acid–base equilibrium [Ru(C$_{5}$H$_{7}$O$_{2}$)(H$_{2}$O)$_{4}$]²⁺ ⇌ H⁺ + [Ru(C$_{5}$H$_{7}$O$_{2}$)(OH)(H$_{2}$O)$_{3}$]⁺ in aqueous medium, ligand, in any protonation state: acetylacetonate by PBE0-D3(BJ)/SMD//B3LYP-D4 with 12 explicit outer waters (remark: the same calculation in ωB97M-V/SMD missed its lab check; the method's mean absolute error on like measurements is 2.2 log units) => ionisation constant pKa at 25 °C 0.1
aqueous equilibrium [Ce(NH2OH)(H2O)7]³⁺ ⇌ [Ce(NH2O)(H2O)6]²⁺ + H2O + H⁺, ligand, in any protonation state: hydroxylamine by ωB97M-V/C-PCM//B3LYP-D4 with no outer waters and a literature proton hydration energy (remark: the same calculation in ωB97M-V/SMD missed its lab check) => ionisation constant pKa at 25 °C 0.0
dissociation of [Sb(OH)$_{2}$(H$_{2}$O)$_{2}$]⁺ into [Sb(OH)$_{3}$], H$_{2}$O and H⁺ in water by ωB97M-V/SMD//B3LYP-D4 with 12 explicit outer waters (remark: this method missed its lab check; the method's mean absolute error on like measurements is 1.6 log units) => ionisation constant pKa at 25 °C 2.5, ΔG° of reaction at 25 °C 14.2 kJ/mol
reaction [CdF$_{2}$(H$_{2}$O)$_{4}$] ⇌ [CdF$_{2}$(OH)(H$_{2}$O)]⁻ + 2 H$_{2}$O + H⁺ in aqueous solution by r2SCAN-D4/SMD//B3LYP-D4 with no outer waters and a literature proton hydration energy (remark: the same calculation in ωB97M-V/SMD missed its lab check; the method's mean absolute error on like measurements is 4.0 log units) => ionisation constant pKa at 25 °C 12.0
acid–base equilibrium [Ru(HO$_{2}$)(H$_{2}$O)$_{5}$]²⁺ ⇌ H⁺ + [Ru(HO$_{2}$)(OH)(H$_{2}$O)$_{4}$]⁺ in aqueous medium, ligand, in any protonation state: peroxide by r2SCAN-D4/SMD//B3LYP-D4 with no outer waters and a literature proton hydration energy (remark: the same calculation in ωB97M-V/SMD missed its lab check; the method's mean absolute error on like measurements is 4.0 log units) => ionisation constant pKa at 25 °C 0.1
the aqueous equilibrium [SnCl2(H2O)2] ⇌ [SnCl2(OH)]⁻ + H2O + H⁺ by ωB97M-V/SMD//B3LYP-D4 with 12 explicit outer waters (remark: this method missed its lab check; the method's mean absolute error on like measurements is 1.6 log units) => ionisation constant pKa at 25 °C 0.9, ΔG° of reaction at 25 °C 5.1 kJ/mol
formation of neutral [Rh(OH)$_{3}$(H$_{2}$O)$_{3}$] and H⁺ from the [Rh(OH)$_{2}$(H$_{2}$O)$_{4}$]⁺ cation in water by LC-ωPBE-D3(BJ)/SMD//B3LYP-D4 with no outer waters and a literature proton hydration energy (remark: the same calculation in ωB97M-V/SMD missed its lab check; the method's mean absolute error on like measurements is 4.1 log units) => ionisation constant pKa at 25 °C 7.6
dissociation of aqueous [Cu(SO$_{4}$)(H$_{2}$O)$_{5}$] into [Cu(SO$_{4}$)(OH)(H$_{2}$O)$_{3}$]⁻, H⁺ and H$_{2}$O, ligand, in any protonation state: sulfate by r2SCAN-D4/SMD//B3LYP-D4 with no outer waters and a literature proton hydration energy (remark: the same calculation in ωB97M-V/SMD missed its lab check; the method's mean absolute error on like measurements is 4.0 log units) => ionisation constant pKa at 25 °C 6.6
H⁺ release from [Au(NH$_{3}$)$_{2}$(H$_{2}$O)$_{2}$]³⁺ to form [Au(NH$_{3}$)$_{2}$(OH)(H$_{2}$O)]²⁺ in aqueous solution by ωB97M-V/C-PCM//B3LYP-D4 with no outer waters and a literature proton hydration energy (remark: the same calculation in ωB97M-V/SMD missed its lab check) => ionisation constant pKa at 25 °C -20.8
reaction [CuF$_{2}$(H$_{2}$O)$_{4}$] ⇌ [CuF$_{2}$(OH)(H$_{2}$O)]⁻ + 2 H$_{2}$O + H⁺ in aqueous solution by ωB97M-V/C-PCM//B3LYP-D4 with no outer waters and a literature proton hydration energy (remark: the same calculation in ωB97M-V/SMD missed its lab check) => ionisation constant pKa at 25 °C 10.2
the aqueous equilibrium [Fe(C3H4N2)(H2O)5]²⁺ ⇌ [Fe(C3H4N2)(OH)(H2O)4]⁺ + H⁺, ligand, in any protonation state: pyrazole by ωB97M-V/SMD//B3LYP-D4 with 12 explicit outer waters (remark: this method missed its lab check; the method's mean absolute error on like measurements is 1.6 log units) => ionisation constant pKa at 25 °C 6.3, ΔG° of reaction at 25 °C 36.1 kJ/mol
formation of neutral [Sr(OH)$_{2}$(H$_{2}$O)$_{6}$] and H⁺ from the [Sr(OH)(H$_{2}$O)$_{7}$]⁺ cation in water by PBE0-D3(BJ)/SMD//B3LYP-D4 with no outer waters and a literature proton hydration energy (remark: the same calculation in ωB97M-V/SMD missed its lab check; the method's mean absolute error on like measurements is 4.1 log units) => ionisation constant pKa at 25 °C 18.2
formation of [CoF$_{4}$(OH)(H$_{2}$O)]²⁻(aq) and H⁺(aq) from [CoF$_{4}$(H$_{2}$O)$_{2}$]⁻(aq) by LC-ωPBE-D3(BJ)/SMD//B3LYP-D4 with no outer waters and a literature proton hydration energy (remark: the same calculation in ωB97M-V/SMD missed its lab check; the method's mean absolute error on like measurements is 4.1 log units) => ionisation constant pKa at 25 °C 12.9
H⁺ release from [Cr(NH$_{3}$)$_{2}$(H$_{2}$O)$_{4}$]³⁺ to form [Cr(NH$_{3}$)$_{2}$(OH)(H$_{2}$O)$_{3}$]²⁺ in aqueous solution by LC-ωPBE-D3(BJ)/SMD//B3LYP-D4 with no outer waters and a literature proton hydration energy (remark: the same calculation in ωB97M-V/SMD missed its lab check; the method's mean absolute error on like measurements is 4.1 log units) => ionisation constant pKa at 25 °C -1.1
acid–base equilibrium [LaCl(H$_{2}$O)$_{7}$]²⁺ ⇌ H⁺ + [LaCl(OH)(H$_{2}$O)$_{6}$]⁺ in aqueous medium by ωB97M-V/SMD//B3LYP-D4 with 12 explicit outer waters (remark: this method missed its lab check; the method's mean absolute error on like measurements is 1.6 log units; a species may have a lower form) => ionisation constant pKa at 25 °C 10.6, ΔG° of reaction at 25 °C 60.5 kJ/mol
acid–base equilibrium [ScF(H$_{2}$O)$_{5}$]²⁺ ⇌ H⁺ + [ScF(OH)(H$_{2}$O)$_{4}$]⁺ in aqueous medium by r2SCAN-D4/SMD//B3LYP-D4 with no outer waters and a literature proton hydration energy (remark: the same calculation in ωB97M-V/SMD missed its lab check; the method's mean absolute error on like measurements is 4.0 log units) => ionisation constant pKa at 25 °C 1.8
the aqueous equilibrium [CoF3(H2O)3] ⇌ [CoF3(OH)(H2O)2]⁻ + H⁺ by ωB97M-V/SMD//B3LYP-D4 with no outer waters and a literature proton hydration energy (remark: this method missed its lab check; the method's mean absolute error on like measurements is 4.1 log units; a species may have a lower form) => ionisation constant pKa at 25 °C 5.4, ΔG° of reaction at 25 °C 31.0 kJ/mol
aqueous equilibrium [Ni(C4H5O6)(H2O)4]⁺ + H2O ⇌ [Ni(C4H4O6)(H2O)5] + H⁺, ligand, in any protonation state: L-tartrate by ωB97M-V/C-PCM//B3LYP-D4 with no outer waters and a literature proton hydration energy (remark: the same calculation in ωB97M-V/SMD missed its lab check) => ionisation constant pKa at 25 °C -1.2
deprotonation of [Hf(H$_{3}$SiO$_{4}$)(OH)$_{3}$(H$_{2}$O)$_{2}$] to [Hf(H$_{3}$SiO$_{4}$)(OH)$_{4}$(H$_{2}$O)]⁻ and H⁺ in aqueous solution, ligand, in any protonation state: silicate by r2SCAN-D4/SMD//B3LYP-D4 with no outer waters and a literature proton hydration energy (remark: the same calculation in ωB97M-V/SMD missed its lab check; the method's mean absolute error on like measurements is 4.0 log units) => ionisation constant pKa at 25 °C 7.4
dissociation of aqueous [RuO$_{3}$(OH)(H$_{2}$O)] into [RuO$_{4}$]⁻, H⁺ and H$_{2}$O by ωB97M-V/SMD//B3LYP-D4 with 12 explicit outer waters (remark: this method missed its lab check; the method's mean absolute error on like measurements is 1.6 log units; spin-contaminated) => ionisation constant pKa at 25 °C 1.7, ΔG° of reaction at 25 °C 9.6 kJ/mol
deprotonation of [Zr(C$_{2}$H$_{4}$NO$_{2}$)(OH)$_{3}$(H$_{2}$O)] to [Zr(C$_{2}$H$_{4}$NO$_{2}$)(OH)$_{4}$]⁻ and H⁺ in aqueous solution, ligand, in any protonation state: glycinate by ωB97M-V/C-PCM//B3LYP-D4 with no outer waters and a literature proton hydration energy (remark: the same calculation in ωB97M-V/SMD missed its lab check) => ionisation constant pKa at 25 °C 7.2
the aqueous equilibrium [SbCl3(OH)]⁻ + H2O ⇌ [SbCl3(OH)2]²⁻ + H⁺ by PBE0-D3(BJ)/SMD//B3LYP-D4 with no outer waters and a literature proton hydration energy (remark: the same calculation in ωB97M-V/SMD missed its lab check; the method's mean absolute error on like measurements is 4.1 log units) => ionisation constant pKa at 25 °C 11.0
deprotonation of aqueous C$_{3}$H$_{3}$O$_{4}$⁻ to give C$_{3}$H$_{2}$O$_{4}$²⁻ and H⁺, ligand, in any protonation state: malonate by PBE0-D3(BJ)/SMD//B3LYP-D4 with no outer waters and a literature proton hydration energy (remark: the same calculation in ωB97M-V/SMD missed its lab check; the method's mean absolute error on like measurements is 3.8 log units) => ionisation constant pKa at 25 °C 14.7
deprotonation of [NiCl$_{2}$(H$_{2}$O)$_{4}$] to [NiCl$_{2}$(OH)(H$_{2}$O)$_{3}$]⁻ and H⁺ in aqueous solution by ωB97M-V/C-PCM//B3LYP-D4 with no outer waters and a literature proton hydration energy (remark: the same calculation in ωB97M-V/SMD missed its lab check) => ionisation constant pKa at 25 °C 13.4